{"compound": "MnFeSi", "space_group": "P3m1", "method": "r²SCAN", "remark": "the magnetic order is undecided", "max. atomic moment [μ_B]": 2.66, "net magnetization [T]": 0.36, "modulus of the electron spin polarization P(E_F) [%]": 99}
{"compound": "La5Bi3", "space_group": "P63/mcm", "method": "r²SCAN+rVV10", "remark": "the magnetic order is undecided", "max. atomic moment [μ_B]": 0.30, "net magnetization [T]": 0.07, "modulus of the electron spin polarization P(E_F) [%]": 17, "ferromagnetic stabilization energy relative to the lowest competing magnetic order [meV per magnetic atom]": 1}
{"compound": "Sc4V23FeGe24", "space_group": "C2", "method": "r²SCAN", "remark": "the magnetic order is undecided", "max. atomic moment [μ_B]": 2.63, "net magnetization [T]": 0.04, "modulus of the electron spin polarization P(E_F) [%]": 20, "ferromagnetic stabilization energy relative to the lowest competing magnetic order [meV per magnetic atom]": 1}
{"compound": "Ba23Sr8PdO32", "space_group": "P4/mmm", "method": "r²SCAN0", "remark": "the magnetic order is undecided", "max. atomic moment [μ_B]": 1.36, "net magnetization [T]": 0.02}